Computed values

Crystal & Symmetry & Functional & Remark & Magnetic moment [Bohr magnetons per atom] \\
\hline
Sr3V2Si3O12 & Ia-3d & r²SCAN+U & the magnetic order is undecided & 0.2 \\
BeF2 & P-1, no. 2 & r²SCAN+rVV10 & - & 0.0 \\
Mg4PI5 & P21/m & r2SCAN meta-GGA & - & 0.0 \\
TiW2In & P4/nmm, no. 129 & r2SCAN meta-GGA & - & 0.0 \\
CsSi3P2 & Cmc2_1, no. 36 & r²SCAN+rVV10 & - & 0.0 \\
LiCo2Al & I4/mmm, no. 139 & r2SCAN meta-GGA & - & 0.6 \\
KMg4P3 & P4/mmm, no. 123 & r2SCAN meta-GGA & - & 0.0 \\
ReCoSi & Pnma & r2SCAN meta-GGA & the magnetic order is undecided & 0.1 \\
Hg2ZnGeTe4 & I-42m, no. 121 & r²SCAN+rVV10 & - & 0.0 \\
W6PoSe6S5 & P31m, no. 157 & r²SCAN+D4 & - & 0.0 \\
Hf5Si3 & Pnma, no. 62 & r2SCAN meta-GGA & - & 0.0 \\
Mg3V2O8 & P21/c & r²SCAN+U & - & 0.0 \\
YGa6 & P4/nbm, no. 125 & r2SCAN meta-GGA & - & 0.0 \\
Mg3CH3Br5 & P31m, no. 157 & r²SCAN+rVV10 & - & 0.0 \\
AuIn11Si12Se36 & P1, no. 1 & HSE06+D3 & - & 0.0 \\
NaHgCl3 & Pnma, no. 62 & r²SCAN+rVV10 & - & 0.0 \\
La4CuGaP2F2 & P6_3/mmc, no. 194 & r2SCAN meta-GGA & - & 0.0 \\
Hg2Zr8N7 & P-3m1 & r2SCAN meta-GGA & - & 0.0 \\
ordered In0.25Ga0.75Sb & Pmn2_1, no. 31 & HSE06 hybrid DFT & - & 0.0 \\
LaCeO2 & P-6m2, no. 187 & r2SCAN meta-GGA & - & 0.6 \\
MgBe2(PO4)2 & C2/c & PBE0 & - & 0.0 \\
KTcO3 & Cmmm, no. 65 & r2SCAN meta-GGA & the magnetic order is undecided & 0.0 \\
Ti3V3Ni16Si7 & Fmm2, no. 42 & r2SCAN meta-GGA & - & 0.1 \\
CdSnAs2 & R3m, no. 160 & r²SCAN+rVV10 & - & 0.0 \\